DFT results

- Os3Pt in P63/mmc: r²SCAN formation energy 0.17 eV per atom
- iron monosilicide in No. 14: r²SCAN formation energy -0.23 eV per atom [lab value: FeSi (P213): formation enthalpy = -19 kcal/mol (298 K)]
- Sc2MgGa2 in No. 127: GGA-PBE formation energy -0.51 eV per atom
- HgTlSi7As in P3m1: r2SCAN+rVV10 formation energy 0.06 eV per atom
- Rb2GaAlF6 in No. 225: r²SCAN formation energy -3.11 eV per atom
- W6RhSn in No. 200: GGA-PBE formation energy 0.20 eV per atom
- BiCuS2 in No. 164: r²SCAN formation energy -0.32 eV per atom [lab value: BiCuS2 (Pnma): formation enthalpy = -138.2 kJ/mol (298 K, EMF)]
- MgMn3As2 in P-4m2: r²SCAN formation energy -0.32 eV per atom
- Cs2RbHgF5 in No. 25: GGA-PBEsol formation energy -2.28 eV per atom
- La2CdSe4 in I-42d: HSE06+D3 formation energy -1.83 eV per atom
- BeSiO2(OH)2 in No. 4: r2SCAN+rVV10 formation energy -2.25 eV per atom
- KAlSiS4 in No. 125: r²SCAN formation energy -1.26 eV per atom
- AlSI in No. 13: r²SCAN formation energy -1.03 eV per atom
- Fe6Ga2C in No. 225: r²SCAN formation energy 0.03 eV per atom
- elpasolite Cs2NaTlF6: GGA-PBE formation energy -2.45 eV per atom
- Rb2PtC2 in No. 164: r²SCAN formation energy -0.16 eV per atom
- RhTe6Cl3 in No. 167: r2SCAN+rVV10 formation energy -0.45 eV per atom
- Lu2ZnGeO6 in No. 14: r²SCAN formation energy -2.81 eV per atom
- Lu3IrAl3Si2 in P-62m: GGA-PBE formation energy -0.85 eV per atom
- rhombohedral KIO3 in R3m: r²SCAN formation energy -0.99 eV per atom [lab value: KIO3 (P1): formation enthalpy = -501.4 kJ/mol, or -1.039 eV/atom (298 K)]
- FeRhO3 in No. 161: r²SCAN formation energy -1.28 eV per atom
- CsScO2 in P63/mmc: HSE formation energy -2.63 eV per atom
- LuZr2N2 in No. 164: r²SCAN formation energy -1.53 eV per atom
- Cs6PtSeI2 in No. 11: r2SCAN+rVV10 formation energy -1.08 eV per atom